HSEsol predicts that Nb2TiSnS4Se4 (C2/m) (remark: doubtful: it includes the strain energy of another functional's geometry) has an energy of mixing from NbSnS2Se2 and NbTiS2Se2 in the P-3m1 structure of 28.05 meV/atom.
vdW-DF3-opt1 gives monoclinic Cu₂LaS₂Te₂Y (Pc) an energy of formation of -1.32 eV per atom.
r2SCAN+SOC predicts that the Ru_{As} defect in cubic AsCu₃S₄ (P4̄3m) (1 out of 4) has a density of states within about 0.4 eV of the Fermi level of 0.381 states/eV per atom.
HSE06 predicts that the (001) surface plane of monoclinic AlCsTe₂ (C2/c) (d_slab = 11.9 Å) has an ionization potential of 5.41 eV.
HSE12s gives Se substituting for S (site 3 of 3) in Zn6S5Te (R3) (1 in 20) a computed widest gap near the Fermi level of 2.901 eV and a computed gap between filled and empty levels of 2.901 eV.
PBEsol predicts that triclinic AgCuGeS₃ (P1) has a volume of 19.8 Å³ per atom.
PBEsol+D3(BJ) predicts that the As_{Ga} defect (site 1 of 2) in hexagonal Ga₂S₃ (1 out of 12) (remark: doubtful: it includes the strain energy of another functional's geometry) has a substitution energy of 2.23 eV.
LDA gives the neutral V_{Ti} defect in trigonal MoS₂Se₂Ti (P3m1) (24-atom supercell) (remark: doubtful: the cell, or its vacuum, may be too small for this result) a density of states within about 0.4 eV of the Fermi level of 0.098 states/eV per atom.
r2SCAN predicts that the Al_{Ga} defect (site 1 of 6) in rhombohedral Ga₆InP₇ (R3m) (1 out of 18) has a substitution energy of -0.46 eV.
r2SCAN gives the (11-20) surface of LaPtAs (P-6m2) (8.7 Å film) a work function of 3.61 eV.
LDA predicts that a neutral Hg-on-Se antisite (next to 1 Hg and 3 Zn) in Hg3ZnSe2Te2 (R3m) (32-atom cell, from the pure elements) (remark: doubtful: it includes the strain energy of another functional's geometry) has a defect formation energy of 2.01 eV.
HSE06 gives CaMg5P4 (P-3m1) a computed smallest direct gap of 2.788 eV.